Simulation summary

formula, symmetry, system, functional, remark, result
LaTlInYSe4, No. 10, -, GGA-PBEsol, -, volume per atom 28.9 Å^3/atom
HfPd2Cu, No. 123, -, GGA-PBEsol, -, formation energy -0.58 eV/atom
vanadium(III) bromide, No. 12, alternating spin-up and spin-down (001) planes, HSE06+D3(BJ), -, volume per atom 26.2 Å^3/atom
CoNiAs, No. 129, -, HSE, -, density of electronic states g(E) within roughly 0.2 eV on either side of the Fermi level 0.190 states/eV per atom
SrAg4Sn, No. 216, -, GGA-PBEsol, -, incompressibility 77 GPa
Ta3Pd, No. 223, -, HSE, -, lowest q = 0 optical phonon frequency ν_opt (minus sign if imaginary) 69.84 1/cm
Ti2WPt3, No. 156, -, r²SCAN, "doubtful: the average over energy may be far from the value at the Fermi level itself, and can even change the other way", density of electronic states g(E) within roughly 0.2 eV on either side of the Fermi level 0.696 states/eV per atom
ordered Mg3PdAl0.5Ga0.5, No. 25, "+1% [010] uniaxial strain, lateral dimensions fixed", SevenNet-0 (machine-learned potential), doubtful: it relaxed to a cell whose proportions differ from the given one's by over 8%, E(ε) − E(0) 0.393 meV atom⁻¹; uniaxial stress (tension positive) 0.600 GPa